DFT results

1. Cu2Co3PtAl2 in Pmmm, on the lattice of Ir2Co3PtAl2: r2SCAN meta-GGA mean distance to the closest neighbouring atom 2.583 Å, average of the 12 shortest interatomic distances from the Cu site 2.652 Å
2. ZrMnRhGe in F-43m, on the lattice of TiMnRhGe: r2SCAN meta-GGA mean distance to the closest neighbouring atom 2.573 Å, average of the 8 shortest interatomic distances from the Zr site 2.573 Å
3. K2ZrTiO6 in #8, +1.6% uniaxial deformation along [100], cell otherwise fixed: HSE06 hybrid DFT mean distance to the closest neighbouring atom 1.967 Å, smallest first-neighbour distance of oxygen 1.439 Å, distance from oxygen to the furthest atom in its first coordination sphere 2.133 Å
4. MgZn5Se6 in #146, in the unit cell of MgCd5Se6: r2SCAN meta-GGA mean distance to the closest neighbouring atom 2.627 Å, average of the 4 shortest interatomic distances from the Zn site 2.628 Å